Formula  Space group  Functional  Result
Cl5 K1 Tl2 V1  Immm  r2SCAN+U+rVV10  absolute local spin moment on V including SOC 2.42 Bohr magnetons
F7 Pu1 Tl3  Cm  r2SCAN+U  absolute local spin moment on Pu including SOC 3.35 Bohr magnetons; net spin moment with SOC 3.85 μB per formula unit
Fe10 Hf1 Zr1  Pmmm  r2SCAN  absolute local spin moment on Hf including SOC 0.50 Bohr magnetons; absolute local spin moment on Zr including SOC 0.62 Bohr magnetons; net spin moment with SOC 22.97 μB per formula unit
CrTi2Te4  C2/m  r2SCAN  absolute local spin moment on Cr including SOC 3.63 Bohr magnetons; absolute local spin moment on Ti including SOC 1.04 Bohr magnetons; net spin moment with SOC 6.03 μB per formula unit
V2WSe4S2  P3m1  r2SCAN+rVV10  absolute local spin moment on V including SOC 1.00 Bohr magnetons
Eu3 O10 U2  C2/m  r2SCAN  absolute local spin moment on Eu including SOC 6.09 Bohr magnetons; absolute local spin moment on U including SOC 0.20 Bohr magnetons; net spin moment with SOC 18.86 μB per formula unit
NaPbCuF6  P312  r2SCAN  absolute local spin moment on Cu including SOC 1.18 Bohr magnetons
Bi5 La8 Sn1  I-4  r2SCAN+rVV10  absolute local spin moment on La including SOC 0.25 Bohr magnetons; net spin moment with SOC 4.59 μB per formula unit
Bi1 Cl6 K1 Mn1  P-31c  r2SCAN+U+rVV10  absolute local spin moment on Mn including SOC 4.50 Bohr magnetons; net spin moment with SOC 5.00 μB per formula unit
Li6Yb(BO3)3  P21/c  r2SCAN  absolute local spin moment on Yb including SOC 0.85 Bohr magnetons; net spin moment with SOC 0.92 μB per formula unit
LaCmS3  Pnma  r2SCAN  Cm-site μ_spin magnitude (incl. SO coupling) 6.53 Bohr magnetons
Cl6 Ga1 K1 Pa1  P-31c  r2SCAN+rVV10  absolute local spin moment on Pa including SOC 0.86 Bohr magnetons; net spin moment with SOC 0.93 μB per formula unit
Ce3 K3 S8 U1  R-3m  r2SCAN+rVV10  absolute local spin moment on Ce including SOC 0.98 Bohr magnetons; absolute local spin moment on U including SOC 1.78 Bohr magnetons; net spin moment with SOC 4.85 μB per formula unit
Mn2 N1 Ni1 Pt1  P4/mmm  r2SCAN  absolute local spin moment on Mn including SOC 3.22 Bohr magnetons
Na3 Np1 Sc3 Se8  R-3m  r2SCAN+rVV10  absolute local spin moment on Np including SOC 2.87 Bohr magnetons
Hf1 In1 Ti1 Zn1  P4mm  r2SCAN  absolute local spin moment on Ti including SOC 0.88 Bohr magnetons; net spin moment with SOC 1.26 μB per formula unit
Br6 In1 Np1 Tl1  P42nm  r2SCAN+U  absolute local spin moment on Np including SOC 2.86 Bohr magnetons
Cu1 F6 Pb1 Tl2  P-1  r2SCAN  absolute local spin moment on Cu including SOC 0.75 Bohr magnetons
plutonium diselenide  P4/nmm  r2SCAN  absolute local spin moment on Pu including SOC 4.67 Bohr magnetons; net spin moment with SOC 4.80 μB per formula unit
Ir1 Ni1 Rh4  C2/c  r2SCAN  absolute local spin moment on Ni including SOC 0.89 Bohr magnetons; absolute local spin moment on Ir including SOC 0.17 Bohr magnetons; net spin moment with SOC 2.33 μB per formula unit
As2 Ce1 Pt2 Sr1  P-3m1  r2SCAN  absolute local spin moment on Ce including SOC 0.81 Bohr magnetons; net spin moment with SOC 0.76 μB per formula unit
Cu3 F12 Fr2 Sn1  R-3m  r2SCAN  absolute local spin moment on Cu including SOC 0.75 Bohr magnetons; net spin moment with SOC 1.00 μB per formula unit
TlNiPu2S4  Cmcm  r2SCAN  absolute local spin moment on Ni including SOC 0.78 Bohr magnetons; absolute local spin moment on Pu including SOC 4.48 Bohr magnetons
H15 Pa4  I-43d  r2SCAN  absolute local spin moment on Pa including SOC 0.70 Bohr magnetons; net spin moment with SOC 4.73 μB per formula unit